Calculated properties

With Boltzmann equation in r2SCAN+rVV10, we obtain for Ba3HfSiSe7 [P63, hexagonal] (temperature: 300) a mean lattice thermal conductivity at 300 K by the Boltzmann equation in r2SCAN of 0.89 W/(m K), a lattice thermal conductivity in its worst direction at 300 K by the Boltzmann equation in r2SCAN of 0.59 W/(m K), a ratio of the best direction's lattice thermal conductivity to the worst's at 300 K by the Boltzmann equation in r2SCAN of 2.49, a mean width of the phonons, as a share of their frequency, in r2SCAN with dispersion forces at 300 K of 3.4 % and a share of the lattice thermal conductivity that is tunnelling between modes in r2SCAN with dispersion forces at 300 K of 21 %.
With Boltzmann equation in r2SCAN, we obtain for TmPS [Pnma, orthorhombic] (temperature: 300) a mean lattice thermal conductivity at 300 K by the Boltzmann equation in r2SCAN of 6.60 W/(m K), a lattice thermal conductivity in r2SCAN at 300 K in the worst direction of 3.21 W/(m K), a ratio of the lattice thermal conductivity in r2SCAN at 300 K in the best direction to that in the worst of 2.7, a mean width of the phonons, as a share of their frequency, in r2SCAN at 300 K of 0.9 % and a share of the lattice thermal conductivity that is tunnelling between modes at 300 K by the Boltzmann equation in r2SCAN of 3 %.
With Boltzmann equation in r2SCAN, we obtain for Th2AsO3 [C2/m, monoclinic] (temperature: 300) a mean lattice thermal conductivity at 300 K by the Boltzmann equation in r2SCAN of 6.53 W/(m K).
With Boltzmann equation in r2SCAN+rVV10, we obtain for Ba3ReN4I [P21/m] (temperature: 300) a mean lattice thermal conductivity at 300 K by the Boltzmann equation in r2SCAN of 1.21 W/(m K).
Measurements on LaSc3(BO3)4 (phase not stated) find a thermal conductivity of 3.52 W/(m K) (undoped host). With Boltzmann equation in r2SCAN, we obtain for β-lanthanum scandium borate [R32, rhombohedral] a mean lattice thermal conductivity at 300 K by the Boltzmann equation in r2SCAN of 2.72 W/(m K).
With Boltzmann equation in r2SCAN+rVV10, we obtain for ScSiTe3 [R-3, rhombohedral] (temperature: 300) a mean lattice thermal conductivity at 300 K by the Boltzmann equation in r2SCAN of 4.87 W/(m K), a lattice thermal conductivity in its worst direction at 300 K by the Boltzmann equation in r2SCAN of 1.17 W/(m K), a ratio of the lattice thermal conductivity in r2SCAN with dispersion forces at 300 K in the best direction to that in the worst of 5.8, a mean width of the phonons, as a share of their frequency, in r2SCAN with dispersion forces at 300 K of 1.0 % and a share of the lattice thermal conductivity that is tunnelling between modes at 300 K by the Boltzmann equation in r2SCAN of 2 %.
With Boltzmann equation in r2SCAN, we obtain for PbDyCuS3 [Pnma, orthorhombic] (temperature: 300) a mean lattice thermal conductivity at 300 K by the Boltzmann equation in r2SCAN of 0.61 W/(m K), a lattice thermal conductivity in its worst direction at 300 K by the Boltzmann equation in r2SCAN of 0.35 W/(m K), a ratio of the best direction's lattice thermal conductivity to the worst's at 300 K by the Boltzmann equation in r2SCAN of 2.62, a mean width of the phonons, as a share of their frequency, in r2SCAN at 300 K of 6.8 % and a share of the lattice thermal conductivity that is tunnelling between modes in r2SCAN at 300 K of 35 %.
Calculations on Dy2OSe2 [Pnma] (temperature: 300) with Boltzmann equation in r2SCAN yield a mean lattice thermal conductivity at 300 K by the Boltzmann equation in r2SCAN of 2.97 W/(m K), a lattice thermal conductivity in r2SCAN at 300 K in the worst direction of 1.41 W/(m K), a ratio of the lattice thermal conductivity in r2SCAN at 300 K in the best direction to that in the worst of 3.7, a mean width of the phonons, as a share of their frequency, in r2SCAN at 300 K of 1.4 % and a share of the lattice thermal conductivity that is tunnelling between modes at 300 K by the Boltzmann equation in r2SCAN of 5 %.